DFT results

[optB88-vdW//r²SCAN+rVV10] bare Ru(0001) surface, reaction MoCl5 → MoCl4* + Cl* at a full inhibitor layer of aniline (bound by aniline → C6H6N* + ½ H2; 1.9 per nm²), less one molecule per cell,, surface cell area 1.57 nm² (remark: not checked against measurements; its electronic state is in doubt; other bonds change too): ΔE, separated reactants → adsorbed products = -5.84 eV
[rev-vdW-DF2] dissociation of adsorbed Al(CH3)F into adsorbed Al(CH3) and F on Mo(111) (remark: this method puts whole depositions too far uphill): reaction energy with each species adsorbed separately = 0.38 eV